Computed values

Calculations on Li2PbMnI6 (R3) with r²SCAN+U+rVV10 yield a density of states effective mass for electrons of 4.2 m_0, an effective density of states for electrons at T = 300 K of 2.2e+20 cm^-3, an energy distance to the next-lowest conduction band with the same spin orientation of 0.11 eV, a hole effective mass mp* of 1.9 m_0, a hole DOS mass mdh of 4.2 m_0 and an effective valence band density of states (300 K) of 2.2e+20 cm^-3. With hybrid DFT (HSE06), we obtain for K4MnF6 (R-3c) a calculated Eg (direct) of 5.00 eV. With r²SCAN+rVV10, we obtain for Pd(AsF6)2 (P-1) an EFG Vzz (As) of -6.28 ×10²¹ V/m², an As-site field-gradient asymmetry parameter of 0.85, a magnitude of the As quadrupole coupling constant of 47.2 MHz and a highest NQR transition frequency for As of 26.3 MHz. Calculations on AgCuIn2Se4 (I-42m) with r²SCAN+rVV10 yield a bulk modulus B of 60 GPa.